Calculated properties

r²SCAN, from the optical spectrum run on NiPdTe in Pnma finished: plasma energy of the free electrons = 3.65 eV